## dissociation of adsorbed Si3H8 into SiH3SiH2SiH2* and H* on the Ru/Si-terminated (110) surface of CsCl-type RuSi at an O precoverage of 12.3 nm⁻², cell cross-section 0.97 nm^2
harmonic transition-state theory on RPBE//rev-vdW-DF2 results
remark: the surface itself rearranges; an adsorbed state may be short-lived; the layer rearranges into a lower form than its reference; the layer has a lower arrangement that the search missed; counts from the reactant's rearranged layer; the search may have missed a lower arrangement of the layer; may include a further rebuilding of the surface
log10(k_rev/s⁻¹) at 300 °C, per site at unit coverages: 6.5

## N3≡Si• + CH3 near the polar-face Si3N4/GaN interface, 1.0 Å inside the a-Si3N4 layer, measured from interface 2 with the N-face (000-1) of GaN
HISS results
remark: one site in one model; shallow levels aren't counted; a lower structure may be missing
thermodynamically stable charge state for all Fermi levels in the GaN gap: 0.00 e

## H_O in a-InWO (In:W = 5:1)
DD-PBE0 results
remark: a learned potential made the glass; not checked against measurements; leaves out levels buried in the valence band; some of its traps are shallow in r2SCAN, and may ionise in a larger cell
standard deviation over sites of the occupied Kohn-Sham defect level, charge -1: 0.41 eV

## reaction MoO2Br2* → MoOBr2* + O* on Si-terminated tetragonal MoSi2(112) precovered with 4.0 N(CH3)2 per nm², cell cross-section 1.24 nm^2
harmonic transition-state theory on r2SCAN+rVV10//rev-vdW-DF2 results
remark: the same calculation in rev-vdW-DF2 missed its lab check on clean surfaces' barriers; the surface itself rearranges; may be too fast, as any rise to the separated fragments isn't counted
log10 of the forward rate constant in s⁻¹ at 200 °C: 9.8
log10 of the forward rate constant in s⁻¹ at 300 °C: 10.4
log10 of the forward rate constant in s⁻¹ at 400 °C: 10.8

## otherwise clean, siloxane-terminated (0001) surface of α-quartz SiO2 at an adsorbed HCl coverage of 7.0 nm⁻², 1.44 nm^2 surface supercell
r2SCAN+rVV10 results
remark: a rebuilt layer, which a real surface needn't reach
change in vacuum level on surface modification, aligned to the potential in the slab interior: -0.43 eV

## amorphous Ga-Zn oxide (Ga:Zn = 1:1), Ga atom (bonded to 4 O; 3.96 Å from the defect) at interstitial H (charge -1; as a hydroxyl; nearest metals Zn at 2.2 Å, Zn at 2.3 Å, Ga at 2.4 Å, Ga at 2.5 Å and Zn at 2.6 Å)
HSE06 on r2SCAN geometries results
remark: such values missed their lab check; a learned potential made the glass; metals trap two of the electrons; includes a lasting rearrangement of the glass
⁷¹Ga QCC (C_Q): -13.8 MHz

## clean Mo(100) + 2.5 N/nm², recoil ejection of N from the surface, 0.79 nm² slab at 0 K, outermost N with 5 bonds to substrate Mo, launched at 7.974 eV along the outward normal, single run
r2SCAN molecular dynamics results
change in potential energy ΔU at t = 5.28 fs: 1.34 eV
change in potential energy ΔU at t = 11.43 fs: 3.73 eV
change in potential energy ΔU at t = 18.12 fs: 5.67 eV
change in potential energy ΔU at t = 30 fs: 6.85 eV
change in potential energy ΔU at t = 46.42 fs: 7.22 eV
change in potential energy ΔU at t = 68.87 fs: 7.43 eV

## amorphous InGaZnO4 (cooled at 3 K/ps), O atom (bonded to 1 In, 1 Ga and 1 Zn; 3.54 Å from the defect) at interstitial H (charge -1; as H on metal; nearest metals Ga at 1.8 Å, In at 1.9 Å, Ga at 2.6 Å, In at 2.8 Å and Zn at 3.5 Å)
DFT-r2SCAN results
remark: not checked against measurements; a learned potential made the glass; usually not the lowest form at this charge; includes a lasting rearrangement of the glass; without the cell's charged background, about 0.2 eV higher per unit of positive charge; with the core hole its sign may differ
O 1s XPS binding energy shift (initial-state approximation) referenced to the mean of all O sites in the defect-free film: -0.06 eV
initial-state O 1s core-level binding energy shift relative to the same atom in the defect-free structure: 0.13 eV

## clean AlN(10-10) surface, C atom (in C9H24HfN3; bonded to 3 H and N; C-N 1.47 Å) of reacted Hf(NEtMe)4 (split into C9H24HfN3 (on Al and N) and C3H8N (on Al)), adsorption density 0.59 nm⁻²
HSE06 ΔSCF on r2SCAN+rVV10 geometries results
remark: not checked against measurements; other products may be lower
carbon 1s core-electron binding-energy shift relative to C bonded to 3 H and N in gaseous Hf(NEtMe)4, averaged over 4 such atoms: -0.59 eV

## H2F3⁻-mediated cleavage of the Si-O bond of Si(OH)F2-OH in water, extra explicit waters: 3, etchant: 1 M, mechanism: associative
ωB97M-V/SMD//B3LYP-D4 results
remark: this method missed its lab check
maximum Gibbs energy rise from the reactants or any minimum to a later transition state at 25 °C: 27.5 kJ/mol
log10 of the per-bond transition state theory rate in s⁻¹ at 25 °C in 1 M etchant: 8.0
common logarithm of the per-bond second-order rate constant k2 in L mol⁻¹ s⁻¹ (Eyring theory, 25 °C, infinite dilution): 8.0

## amorphous In-Ga-Zn-O (In:Ga:Zn = 2:1:3), O atom (bonded to 2 In, 1 Ga and 1 Zn; 3.03 Å from the defect) at interstitial H (charge -1; as H on metal; nearest metals Zn at 1.7 Å, Zn at 1.7 Å, Zn at 2.5 Å, Zn at 2.7 Å and In at 3.0 Å)
LAK on r2SCAN geometries results
remark: such values missed their lab check; a learned potential made the glass; usually not the lowest form at this charge; includes a lasting rearrangement of the glass
¹⁷O quadrupole coupling constant (C_Q): 1.88 MHz

## Ti-substituted Al site in an a-Al2O3 stack with Mo(110) electrodes on both sides and 6.2 more O per square nanometre, 4-fold O-coordinated site in a-Al2O3, 9.4 Å from the electrode's outermost plane at interface 2, 8.9×10¹³ cm⁻²
LAK results
remark: one site in one model; not checked against measurements
formation energy at the electrode's Fermi level (against hcp Ti and fcc Al): 1.12 eV

## Si, Al_Si–Ga_Si center, total magnetization (μB): 1 for q = -1, 0 for q = -2
DD-r2SCAN results
remark: the pair isn't bound at some charges; from an extrapolated curve; such barriers missed their lab check, and real ones can be far lower
hole capture barrier Eb (classical, CCD, initial charge state q = -2): 1.69 eV

## reaction Ni(CH2CHCH2)(Cp)* → Ni(CH2CHCH2)* + (Cp)* on Si-terminated NiSi2(111) precovered with 5.2 I per nm², cell cross-section 1.15 nm^2
harmonic transition-state theory on r2SCAN+rVV10//rev-vdW-DF2 results
remark: the same calculation in rev-vdW-DF2 missed its lab check on clean surfaces' barriers; DFT didn't follow the whole path; may be too fast, as any rise to the separated fragments isn't counted
log10 of the forward rate constant in s⁻¹ at 200 °C: 3.4
log10 of the forward rate constant in s⁻¹ at 300 °C: 5.0
log10 of the forward rate constant in s⁻¹ at 400 °C: 6.2

## gaseous MoOBr3, name: tribromooxomolybdenum
binary-encounter-Bethe (BEB) theory on G0W0 levels//ωB97X-D3(BJ) results
remark: not checked against measurements
total electron impact ionisation cross-section at 70 eV: 18.4 Å²
total electron impact ionisation cross-section at 100 eV: 17.6 Å²
total electron impact ionisation cross-section at 200 eV: 13.6 Å²
total electron impact ionisation cross-section at 500 eV: 7.83 Å²
total electron impact ionisation cross-section at 1000 eV: 4.71 Å²

## rutile GeO2 [P42/mnm], Pt on Ge's site, charge +1, spin 1/2, about D2h symmetry, nucleus: Ge with 6 O at 1.85 to 1.92 Å, 2.94 Å from the atom with the most spin, mean of 2 alike
PBEsol on HSE06 geometries results
remark: the sign means little, as η is near 1
⁷³Ge quadrupolar coupling constant: 19.2 MHz

## clean mixed-dimer InP(001)-2×4, reaction H2Se(g) → SeH* + H* (dissociative adsorption; SeH goes to the In atom and H to the P atom) at the two atoms of one dimer (bare In and bare P), slab area 2.77 nm² per cell
HSE06-D3(BJ)//r2SCAN+rVV10 results
remark: r2SCAN+rVV10 missed its lab check on barriers
energy barrier relative to the adsorbed reactants: 0.23 eV
ΔE‡ relative to separated reactants: -0.42 eV
reverse barrier: 1.05 eV

## monoclinic HfO2 [No. 14], Hg_Hf defect, charge -1, spin 1/2, about C1 symmetry, nucleus: Hf with 7 O at 2.01 to 2.32 Å, 4.65 Å from the atom with the most spin
DD-PBE0 on HSE06 geometries results
remark: the isotropic part lacks core polarization
¹⁷⁷Hf isotropic hyperfine parameter a_iso: 13.5 MHz
dipolar ¹⁷⁷Hf hyperfine coupling constant T (A∥ = a_iso + 2T): 2.52 MHz

## formation of Rh(SiHCl2)(CO)4 from RhH(CO)4 and SiCl2 via gas-phase insertion
ωB97X-D3(BJ) results
S(products) − S(reactants) at 298 K and 1 bar: -175.8 J/(mol K)
zero-point energy difference (products minus reactants): 7.5 kJ/mol

## gaseous P(NH2)(OtBu)2, name: aminobis(tert-butoxy)phosphine
binary-encounter-Bethe (BEB) theory on G0W0 levels//ωB97X-D3(BJ) results
remark: not checked against measurements
Maxwellian-averaged ionization rate coefficient at an electron temperature of 2 eV: 7.3e-16 m³/s
Maxwellian-averaged ionization rate coefficient at an electron temperature of 3 eV: 6e-15 m³/s
Maxwellian-averaged ionization rate coefficient at an electron temperature of 5 eV: 4.1e-14 m³/s
Maxwellian-averaged ionization rate coefficient at an electron temperature of 10 eV: 2.2e-13 m³/s

## aqueous conversion of [Bi(C2H3O2)2(H2O)5]⁺ (distorted dodecahedral, singlet, ligand bound by 3 carboxyl O) to [Bi(C2H3O2)2(H2O)3]⁺ (capped trigonal prismatic, singlet, ligand bound by 4 carboxyl O), balanced by liquid water; ligand, in any protonation state: acetate
LC-ωPBE-D3(BJ)/SMD//B3LYP-D4 with no outer waters results
remark: not checked against measurements
standard ΔG at 25 °C: -24.3 kJ/mol

## wurtzite ZnS alloyed with Cd at 33.3% of the cation sites, zero stress, one Zn32Cd16S48 special quasirandom structure (SQS), single-domain
DFT (LDA) results
remark: not checked against measurements
C11: 118 GPa
C12: 62 GPa
C13: 52 GPa
C33: 139 GPa
C44: 24 GPa

## adsorbed SiCl2F2 on Ni–Si-terminated NiSi(010) (lattice constants ordered b < a < c)
rev-vdW-DF2 results
remark: this method missed its lab check
chemisorption or physisorption energy (negative if bound): -0.32 eV
formation energy relative to HF(g), SiH4(g), HCl(g) and H2(g): -4.45 eV

## MgO [Fm-3m], Sc on Mg's site next to Sc on Mg's site, in its lowest form at each charge
DFT-r2SCAN results
remark: the supercell may bias an open shell's anisotropy; not checked against measurements
minimum dE_f/dε over defect orientations for biaxial tensile strain in the (001) plane, q = +1, EF at the VBM: -156 meV/%
upper bound over defect orientations of the formation energy change per unit tensile biaxial strain in the (001) plane, charge +1, Fermi level at VBM: -136 meV/%
strain sensitivity of the defect formation energy under [110] uniaxial tensile stress, signed minimum over orientations (q = +1, Fermi level at VBM): -100 meV/%
upper limit over orientations of the formation energy vs. tensile strain slope, uniaxial stress along [110], charge +1, Fermi energy at the valence band edge: -49 meV/%